compound & space group & theory & remark & magnetization M [μB/atom] \\
\hline
TiVP & Pnma & r2SCAN meta-GGA & - & 0.0 \\
arsenic triiodide & P212121 & r2SCAN+D4 & - & 0.0 \\
ScBa3S4Cl & I4/mcm & GGA-PBE & - & 0.0 \\
GaAgRb2Br6 & Fm-3m & HSEsol & - & 0.0 \\
Mn3TiP2 & P21/m & r2SCAN meta-GGA & the magnetic order is undecided & 0.0 \\
TiGeTe3 & Pnma & r2SCAN+D4 & - & 0.0 \\
Li2Co2S3O12 & Fmm2 & r2SCAN+U & - & 0.0 \\
SiSe2O6 & P21 & r2SCAN meta-GGA & - & 0.0 \\
thallium manganese chloride & P4/mbm & r2SCAN+U & - & 0.0 \\
MoCsO2F3 & Imma & GGA-PBE & - & 0.0 \\
Na3BiMn2O6 & P-1 & r2SCAN+U+rVV10 & - & 0.0 \\
PdCuO2 & I4122 & r2SCAN meta-GGA & - & 0.0 \\
Sn3Pt6Mg5Sc & P31m & GGA-PBE & - & 0.0 \\
ZrBiF7 & Cmcm & r2SCAN meta-GGA & - & 0.0 \\
lithium nitride & R3m & r2SCAN meta-GGA & - & 0.0 \\
Mn2UC & P4/nmm & r2SCAN+rVV10 & - & 0.6 \\
iron diantimonide & Pnnm & r2SCAN+rVV10 & - & 0.4 \\
NaRbO & P4/nmm & GGA-PBEsol & - & 0.0 \\
Fe2Mn4ZnO7 & C2/m & r2SCAN+U & - & 0.0 \\
CoCaGe & Pnma & r2SCAN meta-GGA & - & 0.0 \\
MgLiCl3 & R-3 & r2SCAN0 & - & 0.0 \\
BeLi2Ge & F-43m & r2SCAN meta-GGA & - & 0.0 \\
NaTl2WF6 & Fm-3m & r2SCAN meta-GGA & - & 0.3 \\
VMnOF3 & Amm2 & r2SCAN+rVV10 & - & 0.5 \\
Cr5CuS8 & I-4m2 & r2SCAN meta-GGA & - & 1.1 \\
cesium tin iodide & C2/m & r2SCAN+rVV10 & - & 0.0 \\
Ni4TeO8 & P-1 & r2SCAN+U & the magnetic order is undecided & 0.2 \\
lanthanum calcium oxyborate & Cm & r2SCAN meta-GGA & - & 0.0 \\
Fe4PbSrO8 & P31m & r2SCAN meta-GGA & - & 0.0 \\
MoVCr2O8 & Cm & r2SCAN+U & - & 0.6 \\
Mn2TaMoO6 & P21/c & r2SCAN+U & - & 0.7 \\
RuCrBa2O6 & R-3m & r2SCAN+U & - & 0.0 \\